fluorinated monoclinic ZrO2(-111), with 18.0 F per nm², ligand transfer F* + TiCl4 → Cl* + TiFCl3, which hands Cl to a top Zr atom (originally bonded to 5 F and 3 O; already with 1 Cl in place of as many F), 1.33 nm² cell by RPBE//r2SCAN+rVV10 (remark: r2SCAN+rVV10 missed its lab check on barriers; the saddle may be that of another motion; the starting surface has a lower form; the surface is metastable, as it has a lower form) => activation energy from the adsorbed state 1.31 eV, apparent activation barrier relative to the separated reactants 1.66 eV, reverse activation barrier relative to an intermediate 0.10 eV
reaction TiCpCl3* + H* → TiCl3* + CpH* on Al-terminated Al3Ti(110) precovered with 17.1 H per nm², 1.4 nm² of surface per periodic cell by optB88-vdW//rev-vdW-DF2 (remark: the same calculation in rev-vdW-DF2 missed its lab check on clean surfaces' barriers; the layer rearranges into a higher form than its reference, and a lower one may exist; the barrier may be too high, as the path starts above the reactants' lowest state; the search may have missed a lower arrangement of the layer; a lower path, on which other bonds change too, may exist; the path may rise further; only an estimate, as no saddle converged) => Ea relative to separately adsorbed reactants 3.44 eV
diamond cubic silicon [Fd-3m], Fe at an interstitial site paired with Ga on a lattice site, net magnetization 4 μB (q = +1), 3 μB (q = 0) by HISS => total mass-weighted distortion ΔQ (+1/0) 1.34 amu^½ Å, largest atom displacement on changing charge state, +1/0 0.14 Å
a shorted capacitor of tetragonal (P42/nmc) ZrO2 (100) between Rh(110) electrodes, 8 cation planes thick, clamped to the polar phase's lattice, pseudocubic indices, fourfold axis in the plane along the polar phase's long axis, fcc Rh strained to fit the film, abrupt single-domain model by PBEsol with a finer k-mesh on r2SCAN+rVV10 geometries (remark: the same calculation in HSE06 missed its lab check) => ΦBn averaged over both interfaces 1.50 eV, (Φp,top + Φp,bottom)/2 2.53 eV
Cl at an interstitial site in amorphous In-Ga-Zn oxide (In:Ga:Zn = 2:3:1 at. ratio), site where it relaxes to chloride at q = -1, with a Cl–Zn bond of 2.40 Å and a Cl–In bond of 2.50 Å, Fermi level at the CBM, referenced to ½Cl2 by HSE06 hybrid DFT (remark: a learned potential made the glass; not checked against measurements; one site in one model; includes a lasting rearrangement of the glass) => formation energy of the defect in the -1 charge state -1.91 eV
4H-silicon carbide, missing C atom paired with Al incorporated on the Si sublattice, on the hexagonal site of Si and the quasi-cubic site of C, magnetic moment 0 μB at charge -1 and 1 μB at charge -2, metastable configuration at charge -1 by DD-r2SCAN (remark: the spin is unsure; a lower electronic state was found; such values missed their lab check) => Franck–Condon shift dFC in charge state -1, from the geometry of charge state -2 0.57 eV, Huang–Rhys factor for lattice relaxation after the charge-state change -2 → -1, evaluated in charge state -1 15, 1D effective phonon energy ħΩ, charge -1, -1/-2 CCD 34 meV, Franck–Condon shift dFC in charge state -2, from the geometry of charge state -1 0.57 eV, Huang–Rhys factor for lattice relaxation after the charge-state change -1 → -2, evaluated in charge state -2 14, 1D effective phonon energy ħΩ, charge -2, -1/-2 CCD 35 meV
NbC [Fm-3m], N trapped at a vacancy of C, N next to 6 Nb by r2SCAN meta-GGA (remark: rough, from a coarse k-mesh) => V_rel -0.6 Å3
amorphous In-Ga oxide (In:Ga = 1:5), O atom (bonded to 1 In and 2 Ga; 2.61 Å from the defect) at interstitial H (charge -1; as a hydroxyl; nearest metals Ga at 2.4 Å, In at 2.6 Å, Ga at 2.6 Å, Ga at 2.9 Å and In at 3.2 Å) by HSE06 on r2SCAN geometries (remark: such values missed their lab check; a learned potential made the glass; metals trap two of the electrons, and in HSE06 such forms are almost never as stable as charge +1; includes a lasting rearrangement of the glass) => ¹⁷O quadrupole coupling C_Q (eQV_zz/h) 6.08 MHz
orthorhombic Si2CN4 (silicon carbodiimide nitride) [Aea2], Se incorporated on the N sublattice, Wyckoff position 8b, coordinated by 1 C at an average distance of 1.21 Å, chemical potentials referenced to the elemental phases (Δμi = 0) by r2SCAN with HSE06 band edges (remark: not converged with the cell's size; not checked against measurements) => defect formation energy E^f for a mid-gap Fermi level 3.07 eV, defect charge state q (EF at midgap) 0.00 e
glassy Ga2O3, O atom (bonded to 3 Ga at 1.85 to 1.94 Å), quenched, defect-free, sample ID 6 by r2SCAN with semicore states (remark: such values missed their lab check; a learned potential made the glass) => ¹⁷O quadrupole coupling C_Q (eQV_zz/h) 4.34 MHz
α-cristobalite SiO2(101) with 4.9 single silanols per nm², band of the rock of CH3 bonded to Si (mixed with the antisymmetric Si-C stretch of CH3 bonded to Si; the 3rd highest in wavenumber of 3 such; one mode per cell) at the reacting site after the step O-H* + SiMe3(OMe) → O-SiMe2(OMe)* + CH4, 1.6 nm² cell by DFT (PBEsol) (remark: not checked against measurements; the product may have lower forms; less sure, as it couples to atoms that were held; rough, from few k-points) => sum of the two in-plane components of the infrared intensity per cell 14 km/mol
Ge(100)-(2×1) with each dimer capped by two Cl, one per atom, plus 18.8 adsorbed O per nm², reaction 1/2 O2(g) → O(surface), simulation cell with a 1.28 nm² cross-section parallel to the surface by rev-vdW-DF2//r2SCAN+rVV10 (remark: r2SCAN+rVV10 missed its lab check on metals; a rebuilt layer, which a real surface needn't reach) => mean energy change of the reaction on going from zero to this coverage -2.39 eV, coverage-averaged reaction energy, 12.5 nm⁻² → this coverage -2.41 eV
Cl* on Si-terminated Mo3Si(110) with Mo preadsorbed at a coverage of 17.7 nm⁻², 1.35 nm² of surface per periodic cell by rev-vdW-DF2 => minimum adsorbate–surface Cl–Mo distance 2.47 Å
V_O defect in the vicinity of the interface between Al2O3 and the As-terminated (001) surface of In0.5Ga0.5As, 2.8 Å into the amorphous Al2O3 from interface 1, the upper As-terminated (001) face of In0.5Ga0.5As against Al2O3, total charge 0, reaction: the O vacancy + H2 → 2 H on its cations by RPBE (remark: one path at one site in one model; not checked against measurements) => barrier for the forward reaction 0.97 eV, reverse energy barrier 1.51 eV, energy change of the reaction (products minus reactants) -0.54 eV
the reaction BCl3* → BCl2* + Cl* on Rh(100) by RPBE//rev-vdW-DF2 (remark: the top lies below the separated reactants or products) => activation barrier relative to the adsorbed reactant -0.03 eV, saddle-point energy with respect to the gaseous reactant -0.30 eV
aqueous-phase hydrolysis of the Mo-O linkage by water in the MoO2(OH)-OMoO2OH cluster representing MoO3, extra explicit H2O: 6, medium: pure water, reaction: hydrolysis by ωB97M-V/SMD//B3LYP-D4 (remark: this method missed its lab check; includes the metal's uptake of water; the metal may hold too few waters; forms with a further bridge, which can be much lower, were left out) => electronic energy of the pre-reaction complex with respect to the separated reactants -99.5 kJ/mol, ΔE_elec(TS, Mo–O cleavage) vs. separated reactants -53.8 kJ/mol, product complex (PC) electronic energy relative to infinitely separated reactants -86.1 kJ/mol